First-principles data

Calculations on α-AlF3 (+0.75% shear strain between [1-100] and [11-20]) with DFT (LDA) yield a computed lowest direct bandgap of 8.071 eV. In experiments on unstrained AlF3 (R-3c), the band gap is 11.0 eV (approximate value).
Calculations on Pd3VCrBi4 [No. 194] with DFT-PBE yield a unit cell dimension a of 8.934 Å and a c of 5.583 Å.
Calculations on Pt4S3Se5 [P3m1] (-2.4% biaxial strain in the (0001) plane, other dimensions held) with DFT (LDA) yield a N(E) within ~0.4 eV of EF of 0.230 states/eV per atom.
With DFT (LDA), we obtain for ZnCTe2 [No. 160] a ΔHf of 0.8 eV atom⁻¹.
Calculations on high quartz (SiO2) with WC yield an energy relative to the P1 phase of -36.23 meV atom⁻¹.
With DFT (LDA), we obtain for CdMnS2 [Cm] (-2.4% uniaxial strain along [010], other dimensions held) a total magnetic moment per atom of 0.0 Bohr magnetons per atom.
Calculations on Ni2AlFe [No. 123] with PET-OMat-S (machine-learned potential) yield an average volume per atom of 12 Å³/atom.
With DFT-r2SCAN, we obtain for Cu2ScGaO4 [No. 164] an average electron effective mass of 0.50 m0.
With HSE06+D3(BJ), we obtain for cubic BaSi2 a computed E_gap of 0.4 eV. When BaSi2 (orthorhombic) is measured, the band gap is 1.3 eV (polycrystal, resistivity vs temperature).
Calculations on WGe [No. 187] with DFT-PBE yield a N(E) within ~0.2 eV of EF of 0.296 states/eV per atom and an avg. Fermi velocity vF of 4.813 10⁵ m/s.
Calculations on InGa5As6 [No. 156] with PET-OMAD-S (machine-learned potential) yield a lowest zone-center optical phonon frequency (negative if imaginary) of 32.03 cm-1.
With rigid-ion Morse (force field), we obtain for SnGeO4 [No. 119] (+1.2% uniaxial strain along [001]) an energy difference ΔE with respect to the unstrained lattice of 0.887 meV atom⁻¹ and a longitudinal stress in uniaxial tension (+) or compression (−) of 1.999 GPa.
Calculations on ZrSnS4 [No. 10] (+2% uniaxial strain along [001]) with rVV10 yield a computed E_gap of 0.0 eV.
With GFN1-xTB (tight binding), we obtain for B2PN [No. 115] a bulk modulus K of 235 GPa.
With revPBE, we obtain for Nb2TiC3 [No. 164] (remark: doubtful: it includes the strain energy of another functional's geometry) a ΔHf of -0.7 eV atom⁻¹.
With MACE-MPA-0 (machine-learned potential), we obtain for ZrHfSiO6 [No. 17] (P2221 order with 0% unlike pairs) a ΔHf of -3.2 eV atom⁻¹.
With DFT-PBEsol, we obtain for PtPdSi2 [No. 11] (-3% biaxial strain in the (001) plane) a unit cell dimension a of 5.378 Å, a b-axis lattice constant of 3.444 Å, a c of 6.173 Å, a density of 10.39 g/cm3, a nearest-neighbor distance averaged over all atoms of 2.406 Å and a minimum first-shell distance around Si of 2.396 Å.
With DFT-PBE, we obtain for Mg7MnAs4 [P-42m] a density of 3.152 g/cm3, a nearest-neighbor distance averaged over all atoms of 2.642 Å, a unit cell dimension a of 6.269 Å, a c of 7.035 Å and an avg. 1NN shell distance (Mg site) of 2.903 Å.
Calculations on In4Ga4P5As3 [No. 8] with HSE06@PBE yield a computed lowest direct bandgap of 0.905 eV.
With DFT-r2SCAN, we obtain for Al4HfZrC5 [No. 160] (+1.5% biaxial strain in the (0001) plane, other dimensions held) a N(E) within ~0.4 eV of EF of 0.143 states/eV per atom, an energy difference ΔE with respect to the unstrained lattice of 8.280 meV atom⁻¹ and an average in-plane normal stress (+ tensile, − compressive) of 7.322 GPa.
With DFT-PBEsol, we obtain for CaCu5-type LaNi5 (-1% biaxial strain in the (0001) plane) a N(E) within ~0.2 eV of EF of 0.994 states/eV per atom, a spin polarization near the Fermi level of -26.23 %, a maximum atom-resolved spin moment of 0.306 μB, an energy difference ΔE with respect to the unstrained lattice of 2.497 meV atom⁻¹ and an average in-plane normal stress (+ tensile, − compressive) of -2.855 GPa.
Calculations on Mg2Al5 [C2/m] with DFT-PBEsol yield an average volume per atom of 18 Å³/atom.
Calculations on In5GaN6 [P31m] with PET-OMAD-S (machine-learned potential) yield a second-order elastic constant C44 of 50.80 GPa, a Poisson's ratio νH in the Hill approximation of 0.316, a hardness (Vickers, empirical estimate) of 8.688 GPa, a polycrystalline longitudinal elastic wave velocity vl of 5.596 km/s, a transverse elastic wave velocity in the polycrystal of 2.904 km/s and an elastic Debye temperature θD of 394.5 K.
Calculations on Ga2AlSb3 [No. 156] (+1% biaxial strain in the (10-10) plane) with PET-MAD-S 1.6 (machine-learned potential) (remark: without LO-TO splitting) yield an ω_max(Γ) of 323 cm-1.